DFT results

Compound, Symmetry, Case, Functional, Remark, 0 K emission peak width (FWHM) for capture of a VBM hole by the 0 charge state [eV]
monoclinic hafnium oxide, "P2_1/c, #14", "Zr(Hf)-V(O) pair, O site surrounded by 4 Hf atoms averaging 2.20 Å away, m_tot(q = +1) = 1 μB, m_tot(q = 0) = 0 μB, q = +1 not in its ground-state configuration", HSE06, the host also self-traps holes; such values missed their lab check, 0.49